DFT (PBE) predicts that TaNb3N4 (space group #25) (+4.5% biaxial strain parallel to (001)) has an energy relative to the unstrained cell of 89.92 meV/atom and a mean in-plane stress, positive in tension of 27.10 GPa.
SevenNet-l3i5 (machine-learned potential) predicts that PdNi (space group #187) (biaxially strained by +2.25% in the (10-10) plane, cell otherwise fixed) has an energy relative to the unstrained cell of 14.95 meV/atom and a mean in-plane stress, positive in tension of 7.454 GPa.
MACE-MPA-0 (machine-learned potential) predicts that Mn3S4 (space group Fd-3m) (+2.4% biaxial strain in the (111) plane) has an energy relative to the unstrained cell of 4.269 meV/atom and a mean in-plane stress, positive in tension of 1.463 GPa.
PET-OMAD-S (machine-learned potential) gives Ba4PbSn5O15 (space group P4/mmm) (+2% biaxial strain in the (001) plane, other dimensions held) an energy relative to the unstrained cell of 11.62 meV/atom and a mean in-plane stress, positive in tension of 6.315 GPa.
PET-OMat-S (machine-learned potential) predicts that K4Sb2O5 (space group Amm2) (-2.4% uniaxial strain along [001]) has an energy relative to the unstrained cell of 1.167 meV/atom and a uniaxial stress, positive in tension of -0.724 GPa.
MACE-MPA-0 (machine-learned potential) gives stibiocolumbite (SbNbO4) (biaxially strained by +1% in the (001) plane, cell otherwise fixed) (remark: doubtful) an energy relative to the unstrained cell of 1.274 meV/atom and a mean in-plane stress, positive in tension of 1.516 GPa.
DFT (PBE) gives ZnCd3O4 (space group #215) (+0.5% biaxial strain parallel to (111)) an energy relative to the unstrained cell of 0.296 meV/atom.
PET-OMAD-S (machine-learned potential) predicts that PdPtGe (space group #6) (+0.8% biaxial strain parallel to (010)) has an energy relative to the unstrained cell of 0.400 meV/atom and a mean in-plane stress, positive in tension of 0.583 GPa.
r2SCAN meta-GGA gives Pb2SnSeTe2 (space group #44) (+0.8% biaxial strain parallel to (010)) an energy relative to the unstrained cell of 0.994 meV/atom and a mean in-plane stress, positive in tension of 0.632 GPa.
DFT (PBE) gives Ba2PbSn3O9 (space group #123) (uniaxially strained by +3% along [100], zero transverse strain) an energy relative to the unstrained cell of 8.631 meV/atom and a uniaxial stress, positive in tension of 6.439 GPa.
SevenNet-0 (machine-learned potential) predicts that AgCu2Sn (space group #38) (+1% biaxial strain parallel to (100)) has an energy relative to the unstrained cell of 0.612 meV/atom and a mean in-plane stress, positive in tension of 0.591 GPa.
PET-MAD-S 1.6 (machine-learned potential) predicts that Hf3W3Zr2C4 (space group P3m1) (+3.6% biaxial strain in the (0001) plane) has an energy relative to the unstrained cell of 42.10 meV/atom and a mean in-plane stress, positive in tension of 12.10 GPa.
DFT (PBEsol) predicts that ScInAl2N4 (space group #82) (uniaxial strain ε = +1.2% along [001]) has an energy relative to the unstrained cell of 0.514 meV/atom and a uniaxial stress, positive in tension of 1.172 GPa.
PBEsol+D3(BJ) gives InGaSe2 (space group #156) (uniaxially strained by +3% along [11-20], zero transverse strain) an energy relative to the unstrained cell of 5.507 meV/atom and a uniaxial stress, positive in tension of 2.233 GPa.
PET-OMAD-S (machine-learned potential) predicts that Sc2InN3 (space group #71) (-1.2% biaxial strain parallel to (001)) has an energy relative to the unstrained cell of 4.356 meV/atom and a mean in-plane stress, positive in tension of -5.088 GPa.
AM05 predicts that Mg2CdZnO4 (space group #6) (under +3.38% shear between [001] and [010]) has an energy relative to the unstrained cell of 1.387 meV/atom and a shear stress of 1.000 GPa.
rigid-ion Morse (force field) predicts that TiSiO4 (space group #65) (+0.5% biaxial strain parallel to (001)) has an energy relative to the unstrained cell of 0.636 meV/atom and a mean in-plane stress, positive in tension of 2.141 GPa.
SevenNet-0 (machine-learned potential) gives Ag3CuNi2Sn2 (space group P-4m2) (+1.6% biaxial strain in the (001) plane) an energy relative to the unstrained cell of 1.325 meV/atom and a mean in-plane stress, positive in tension of 0.760 GPa.
PET-OMat-S (machine-learned potential) gives Ba2TiVS6 (space group #164) (+0.75% biaxial strain parallel to (0001)) an energy relative to the unstrained cell of 0.803 meV/atom and a mean in-plane stress, positive in tension of 0.742 GPa.
rigid-ion Morse (force field) gives Ba2SrTi3O9 (space group #156) (uniaxial strain ε = +1% along [1-100]) (remark: doubtful) an energy relative to the unstrained cell of 0.911 meV/atom and a uniaxial stress, positive in tension of 2.313 GPa.
DFT (PBE) predicts that PbSnSSe (space group #25) (under +2.4% shear between [100] and [010]) has an energy relative to the unstrained cell of 0.833 meV/atom and a shear stress of 0.400 GPa.
DFT (PBEsol) predicts that zinc-blende InAs (space group F-43m) (-4.5% biaxial strain in the (001) plane) has an energy relative to the unstrained cell of 28.90 meV/atom and a mean in-plane stress, positive in tension of -3.821 GPa.
optB88-vdW predicts that SrH4O3 (space group #26) (+1.6% biaxial strain parallel to (100)) has an energy relative to the unstrained cell of 1.250 meV/atom and a mean in-plane stress, positive in tension of 1.328 GPa.
DFT (PBEsol) gives CdZnSn4O10 (space group #38) (+2% biaxial strain parallel to (010)) an energy relative to the unstrained cell of 7.216 meV/atom and a mean in-plane stress, positive in tension of 4.398 GPa.
r2SCAN meta-GGA gives SnGe3S4 (space group #12) (-1% biaxial strain parallel to (001)) an energy relative to the unstrained cell of 1.809 meV/atom and a mean in-plane stress, positive in tension of -1.234 GPa.
PET-MAD-S 1.6 (machine-learned potential) predicts that HfTiO4 (space group P21/c) (+2% uniaxial strain along [100], other dimensions held) has an energy relative to the unstrained cell of 4.583 meV/atom and a uniaxial stress, positive in tension of 6.323 GPa.
Tersoff (force field) gives Ge3Si5 (space group Cm) (+1% uniaxial strain along [100]) an energy relative to the unstrained cell of 1.071 meV/atom and a uniaxial stress, positive in tension of 1.609 GPa.
MACE-MPA-0 (machine-learned potential) predicts that Na3AlCSe (space group #46) (-1% biaxial strain parallel to (001)) has an energy relative to the unstrained cell of 0.755 meV/atom and a mean in-plane stress, positive in tension of -0.607 GPa.
DFT-LDA predicts that α-Si3N4 (space group #159) (+1% biaxial strain parallel to (0001)) has an energy relative to the unstrained cell of 3.146 meV/atom and a mean in-plane stress, positive in tension of 4.779 GPa.
DFT (PBEsol) predicts that LuCrO3 (space group #62) (+3% biaxial strain parallel to (001)) (remark: not the ground state; doubtful) has an energy relative to the unstrained cell of 20.00 meV/atom.
rigid-ion Morse (force field) gives SiGeO4 (space group #65) (uniaxial strain ε = +1.5% along [001]) an energy relative to the unstrained cell of 2.445 meV/atom and a uniaxial stress, positive in tension of 5.853 GPa.
DFT (PBE) predicts that Ba2ZrTiO6 (space group P4/mmm) (+2% biaxial strain in the (001) plane, other dimensions held) has an energy relative to the unstrained cell of 12.18 meV/atom and a mean in-plane stress, positive in tension of 6.721 GPa.